Task: estimate the result of a mean-field microkinetic model on r2SCAN+rVV10//rev-vdW-DF2 (worse than guessing on published processes) for thermal ALD of CoSi2 on Si-terminated CoSi2(111) from CoCp(CO)2, then Si2H6 (doses: 10 Pa for 2 s then 100 Pa for 10 s, with 5 s purges) (remark: this model missed its lab check; growth from the precursor alone may be false; the model has no sink for the precursor's carbon, so any that stays limits growth; no growth of CoSi2, with solid C favoured; that may be false, as this functional puts deposition too far uphill).
Answer: net per-cycle Co growth at 400 °C 0.014 atoms/nm² and net per-cycle Si growth at 400 °C 0.027 atoms/nm²

Task: estimate the r2SCAN-D4//ωB97X-D3(BJ) result for WO2Cl2(g) + (CH3)2NNH2(g) → WO2(CH3N(CH3)NH)Cl(g) + HCl(g) (remark: the same calculation in ωB97M-V missed its lab check on activation energies; the saddle lies below the separated products).
Answer: enthalpy of the singlet transition state relative to the separated reactants at 298 K -0.9 kJ/mol